1. tetragonal CoNiZnGe (I$\bar{4}$m2): r²SCAN cell volume per atom 11.6 A^3/atom
2. tetragonal TaAu (P4/nmm): r²SCAN E$_{form}$ -0.08 eV/atom
3. BP (P-6m2): LDA E$_{form}$ 0.82 eV/atom; vs measured: BP (cubic, F-43m): formation enthalpy -27.6 kcal/mol (298 K)
4. rhombohedral KLa$_2$FeO$_6$ (R$\bar{3}$): TASK largest atomic spin magnetic moment 2.851 μB
5. monoclinic ordered Sn$_{0.1}$Si$_{0.3}$Ge$_{0.6}$ (Cm): r2SCAN-L (remark: doubtful: it includes the strain energy of another functional's geometry) alloy formation enthalpy from the Imm2 parent compounds SnGe$_9$ and SnSi$_9$ 15.22 meV/atom
6. rhombohedral Co$_2$PdSn$_4$ (R$\bar{3}$m): PBEsol cell volume per atom 18.5 A^3/atom
7. tetragonal cadmium silicon diphosphide (I$\bar{4}$2d), -0.5% biaxial strain in the (001) plane: r²SCAN computed minimum direct band gap 1.662 eV; vs measured: unstrained CdSiP2 (chalcopyrite, I-42d): smallest direct gap 2.65 eV (293 K, thermoreflectance)
8. hexagonal Ca$_2$NI (P6$_3$/mmc), +3% biaxial strain in the (10-10) plane: PBEsol lowest zone-centre optic mode frequency (negative when imaginary) 45.03 cm⁻¹, orientationally averaged electronic relative permittivity ε$_r$,∞ 5.742, n$_∞$ (orientational average) 2.396
9. monoclinic RbTaOBr$_4$ (C2): HSE06+D3(BJ) E$_{form}$ -1.84 eV/atom
10. tetragonal PdAuAgSn (I$\bar{4}$m2): HSE06 mean density of states in a window of roughly ±0.2 eV centred on E$_F$ 0.284 states/eV per atom, average v$_F$ 12.04 10⁵ m/s
11. cubic silver tetracyanoborate (P$\bar{4}$3m): vdW-DF3-opt2 cell volume per atom 18.7 A^3/atom
12. rhombohedral Lu$_2$PbBr$_2$ (R$\bar{3}$m), on the lattice of Lu2PbCl2: r2SCAN+D3(BJ) mean distance to the closest neighbouring atom 2.885 Å, avg. NN distance at the Br site (3 neighbors) 2.875 Å
13. monoclinic CaCdAg$_4$S$_4$ (C2/m): PBEsol (remark: without LO-TO splitting) maximum zone-center phonon frequency (no LO-TO splitting) 264 cm⁻¹
14. tetragonal YCu$_5$Sb (P4/mmm), on the lattice of YPd5Sb: HSE06 mean density of states in a window of roughly ±0.2 eV centred on E$_F$ 0.394 states/eV per atom
15. tetragonal Tl$_2$SBr$_2$Cl$_4$ (I4/mmm): PBEsol electron effective mass m* 0.43 mₑ
16. tetragonal Ti$_2$Nb$_2$Ru (I4/mmm): PBEsol single-crystal elastic constant C33 265.5 GPa, single-crystal elastic constant C44 56.08 GPa, polycrystalline Poisson's ratio ν (Hill average) 0.347, polycrystalline P-wave velocity 5.701 km/s, v$_t$ (polycrystal) 2.762 km/s, Debye temperature from elastic wave velocities 368.2 K
17. rhombohedral SrRuZnH$_6$ (R3m): r²SCAN electron effective mass m* 0.85 mₑ
18. KAgF6 (R-3m): HSE06 computed minimum direct band gap 3.480 eV
19. tetragonal CsRbK$_2$OI$_2$ (I4mm): PET-MAD-S 1.6 (machine-learned potential) cell volume per atom 38.8 A^3/atom
20. tetragonal calcium pernitride (I4/mmm): PBEsol mean density of states in a window of roughly ±0.2 eV centred on E$_F$ 0.431 states/eV per atom, average v$_F$ 5.654 10⁵ m/s, VRH shear modulus G 43.62 GPa, VRH Young's modulus 113.0 GPa, single-crystal elastic constant C11 125.1 GPa, single-crystal elastic constant C12 71.92 GPa
21. orthorhombic ordered Hf$_{0.5}$Ti$_{0.5}$C (Pmmn): PET-OMAD-S (machine-learned potential) (remark: without LO-TO splitting) maximum zone-center phonon frequency (no LO-TO splitting) 684 cm⁻¹
22. hexagonal BaZrAs$_2$ (P6$_3$/mmc): HSE06 single-crystal elastic constant C33 133.7 GPa, single-crystal elastic constant C44 53.66 GPa, polycrystalline Poisson's ratio ν (Hill average) 0.248, polycrystalline P-wave velocity 4.545 km/s, v$_t$ (polycrystal) 2.632 km/s, Debye temperature from elastic wave velocities 291.6 K
23. rhombohedral EuOH (R$\bar{3}$m), -4.5% biaxial strain in the (0001) plane: PET-OMat-S (machine-learned potential) cell volume per atom 13.2 A^3/atom
24. YRhNiB2C (I-4m2): HSE06 computed bandgap 0.00 eV